At the r2SCAN level, a symmetric Pt(111)/a-Al$_{2}$O$_{3}$/Pt(111) capacitor structure (interface number 1) (remark: one small model of the interface) shows an areal number density of Pt-Al interface bonds (electrode to oxide) of 5.0 per nm², a ⟨d(Pt-Al)⟩ for bonds from the electrode to the oxide of 2.56 angstrom, an areal number density of Pt-O interface bonds (electrode to oxide) of 5.0 per nm² and a ⟨d(Pt-O)⟩ for bonds from the electrode to the oxide of 2.12 angstrom.